Calculated properties

formula, symmetry, system, functional, result, experiment
Pb2SeTe, R-3m, -3% biaxial strain in the (0001) plane, DFT (r2SCAN), lattice constant a 4.360 Å; lattice constant c 45.37 Å; density 8.285 g/cm³; mean distance to the nearest neighbour 3.130 Å; shortest distance from Te to its first shell of neighbours 3.216 Å; longest distance from Te to its first shell of neighbours 3.219 Å, -
Al₄NPAs₂, #111, (001) in-plane biaxial strain of +2%, hybrid DFT (HSE06), lattice constant a 5.382 Å; lattice constant c 5.178 Å; density 3.352 g/cm³; mean distance to the nearest neighbour 2.166 Å; shortest distance from N to its first shell of neighbours 2.020 Å; longest distance from N to its first shell of neighbours 2.020 Å, -
α-B, -, -, DFT (r2SCAN), lattice constant a 4.899 Å; lattice constant c 12.51 Å; density 2.485 g/cm³; mean distance to the nearest neighbour 1.720 Å, "a = 4.908, c = 12.567 Å (α-rhombohedral, hexagonal cell); B (phase not stated): density 2.35 g/cm³ (theoretical density)"
YRu₂P₂, #139, -, DFT (r2SCAN), lattice constant a 4.032 Å; lattice constant c 9.567 Å; density 7.537 g/cm³; mean distance to the nearest neighbour 2.490 Å, -
Cd₂ZnSSe₂, #156, -, DFT (r2SCAN), lattice constant a 4.149 Å; lattice constant c 20.62 Å; density 5.190 g/cm³; mean distance to the nearest neighbour 2.513 Å, -
Mg₃ZnCd, #44, under 0.5 GPa pressure, DFT (r2SCAN), lattice constant a 4.599 Å; lattice constant b 7.916 Å; lattice constant c 5.652 Å; density 4.047 g/cm³; mean distance to the nearest neighbour 2.727 Å; shortest distance from Mg to its first shell of neighbours 2.696 Å, -
cubic Laves phase ZrCr₂, -, -, DFT (r2SCAN), lattice constant a 7.109 Å; density 7.219 g/cm³; mean distance to the nearest neighbour 2.658 Å; mean distance from Zr to its 16 nearest neighbours 2.980 Å, a = 7.195 Å (C15); ZrCr2 (phase not stated): density 6.8 g/cm³
NbMoAl₁₀, #149, -, DFT (r2SCAN), lattice constant a 4.921 Å; lattice constant c 8.903 Å; density 4.080 g/cm³; mean distance to the nearest neighbour 2.752 Å, -
SnZn₄Se₅, #44, (001) in-plane biaxial strain of +0.5%, DFT (r2SCAN), lattice constant a 4.053 Å; lattice constant b 21.83 Å; lattice constant c 5.695 Å; density 5.110 g/cm³; mean distance to the nearest neighbour 2.494 Å; shortest distance from Zn to its first shell of neighbours 2.434 Å, -
Na₂CaGeCl₆, #146, -, DFT (r2SCAN), lattice constant a 6.927 Å; lattice constant c 18.55 Å; density 2.400 g/cm³; mean distance to the nearest neighbour 2.702 Å; shortest distance from Cl to its first shell of neighbours 2.679 Å; longest distance from Cl to its first shell of neighbours 2.872 Å, -
Ga₂Al₂N₃P, #8, -, DFT (r2SCAN), lattice constant a 12.22 Å; lattice constant b 3.328 Å; lattice constant c 5.744 Å; density 4.237 g/cm³; mean distance to the nearest neighbour 1.972 Å; β of the conventional cell 116.7 °, -
SrHfO3, R-3, -, DFT (r2SCAN), lattice constant a 5.648 Å; lattice constant c 16.07 Å; density 7.051 g/cm³; mean distance to the nearest neighbour 2.131 Å; shortest distance from O to its first shell of neighbours 2.051 Å; longest distance from O to its first shell of neighbours 2.156 Å, "SrHfO3 (orthorhombic perovskite, Pnma): density 7.6 g/cm³"
HfSnPtSe₆, #146, -, r²SCAN+D3(BJ), lattice constant a 6.474 Å; lattice constant c 18.48 Å; density 7.176 g/cm³; mean distance to the nearest neighbour 2.567 Å; shortest distance from Pt to its first shell of neighbours 2.531 Å; longest distance from Pt to its first shell of neighbours 2.533 Å, -
ZrNiSi, P4/nmm, -, DFT (r2SCAN), lattice constant a 3.766 Å; lattice constant c 6.380 Å; density 6.533 g/cm³; mean distance to the nearest neighbour 2.493 Å, -
MgAg₂SnSSe₃, #8, -, DFT (r2SCAN), lattice constant a 8.246 Å; lattice constant b 8.343 Å; lattice constant c 7.402 Å; density 4.924 g/cm³; mean distance to the nearest neighbour 2.507 Å; β of the conventional cell 123.8 °, -
RbKAu₄P₂, #82, -, DFT (PBEsol), lattice constant a 5.791 Å; lattice constant c 14.57 Å; density 6.624 g/cm³; mean distance to the nearest neighbour 2.663 Å, -
MnS2, R-3m, +2.4% biaxial strain in the (0001) plane, r²SCAN+rVV10, lattice constant a 3.431 Å; lattice constant c 18.36 Å; density 3.169 g/cm³; mean distance to the nearest neighbour 2.358 Å; shortest distance from S to its first shell of neighbours 2.358 Å; longest distance from S to its first shell of neighbours 2.358 Å, "unstrained MnS2 (hauerite, Pa-3): density 3.5 g/cm³ (specific gravity of mineral)"
SrNiH₆, #166, -, DFT (r2SCAN), lattice constant a 4.694 Å; lattice constant c 11.78 Å; density 3.376 g/cm³; mean distance to the nearest neighbour 1.624 Å, -
In5NAs3Sb, R3m, at 1 GPa, DFT (r2SCAN), lattice constant a 4.196 Å; lattice constant c 52.19 Å; density 5.850 g/cm³; mean distance to the nearest neighbour 2.507 Å; shortest distance from As to its first shell of neighbours 2.590 Å; longest distance from As to its first shell of neighbours 2.654 Å, -
PdZrF₆, #148, -, DFT (PBEsol), lattice constant a 5.801 Å; lattice constant c 14.37 Å; density 3.708 g/cm³; mean distance to the nearest neighbour 2.023 Å, -
CdHg₃Se₄, #121, -, DFT (r2SCAN), lattice constant a 6.170 Å; lattice constant c 12.35 Å; density 7.279 g/cm³; mean distance to the nearest neighbour 2.665 Å; mean distance from Se to its 4 nearest neighbours 2.672 Å, -
MnNi₃S₄, #215, -, DFT (r2SCAN), lattice constant a 5.107 Å; density 4.479 g/cm³; mean distance to the nearest neighbour 2.159 Å; shortest distance from Mn to its first shell of neighbours 2.141 Å; longest distance from Mn to its first shell of neighbours 2.141 Å, -
LaCo₃Pd₂, #65, -, DFT (r2SCAN), lattice constant a 5.517 Å; lattice constant b 8.751 Å; lattice constant c 4.053 Å; density 8.969 g/cm³; mean distance to the nearest neighbour 2.536 Å; shortest distance from Co to its first shell of neighbours 2.347 Å, -
GaAl3N4, R-3m, -, DFT (r2SCAN), lattice constant a 2.887 Å; lattice constant c 28.31 Å; density 5.039 g/cm³; mean distance to the nearest neighbour 2.033 Å; shortest distance from N to its first shell of neighbours 2.021 Å; longest distance from N to its first shell of neighbours 2.083 Å, -